Simulation summary

Calculations on GaTa3O9 in Pmc2_1 (element: O) with r²SCAN, with a core hole yield an average O 1s binding energy (core-hole method) of 528.20 eV and a span of 1s XPS binding energies over all oxygen sites of 1.54 eV.

Calculations on corundum-type Mg4Nb2O9 with r²SCAN, with a core hole yield an average O 1s binding energy (core-hole method) of 527.85 eV and a span of 1s XPS binding energies over all oxygen sites of 0.36 eV.

Calculations on M'-YTaO4 in P2/c (element: O) with r²SCAN, with a core hole yield an average O 1s binding energy (core-hole method) of 527.91 eV and a span of 1s XPS binding energies over all oxygen sites of 0.34 eV.

Calculations on α-NbO2 in I4_1/a with r²SCAN, with a core hole yield an average O 1s binding energy (core-hole method) of 530.17 eV and a span of 1s XPS binding energies over all oxygen sites of 0.30 eV.

With r²SCAN, with a core hole, we obtain for SnNbO4 in Cm an average O 1s binding energy (core-hole method) of 529.48 eV and a span of 1s XPS binding energies over all oxygen sites of 0.89 eV.